Calculated properties

Q: What does MACE-MPA-0+D3(BJ) (machine-learned potential) give for Cu2InAlOSe3 (P1)?
A: The ΔE_f is -0.72 eV/atom.